Simulation summary

KNa3WO5 [P-1]
functional: r2SCAN meta-GGA
computed E$_{g}$: 3.91 eV

Th$_{2}$COSe [P6$_{3}$mc, #186]
functional: r2SCAN+rVV10
computed E$_{g}$: 1.22 eV

YScNi2 [Fm-3m]
functional: DFT (PBE)
computed E$_{g}$: 0.00 eV

LaMg$_{2}$Ge$_{2}$ [P4/mmm, #123]
functional: r2SCAN meta-GGA
computed E$_{g}$: 0.00 eV

NbPtAu [I4mm, #107]
functional: r2SCAN meta-GGA
computed E$_{g}$: 0.00 eV

rubidium germanium bromide [R3m, #160]
functional: HSE06 hybrid DFT
computed E$_{g}$: 1.26 eV
experiment: RbGeBr3 (perovskite): band gap 2.74 eV

PaB$_{2}$P$_{2}$N$_{7}$ [Pmn2$_{1}$, #31]
functional: r2SCAN meta-GGA
computed E$_{g}$: 1.52 eV

low quartz (silica), start: r²SCAN
functional: GW (G0W0@r2SCAN)
computed E$_{g}$: 9.75 eV
experiment: band gap 9.0 eV (quartz, approximate)

Sr$_{3}$SnS [Pnma, #62]
functional: HSE06 hybrid DFT
computed E$_{g}$: 1.16 eV

NbSe$_{2}$Cl$_{2}$ [C2/m, #12]
functional: HSE06+D3
computed E$_{g}$: 1.33 eV

La$_{3}$CuTiS$_{7}$ [P6$_{3}$, #173]
functional: r2SCAN meta-GGA
computed E$_{g}$: 1.82 eV

CaZnP2O7 [C2]
functional: r2SCAN meta-GGA
computed E$_{g}$: 5.38 eV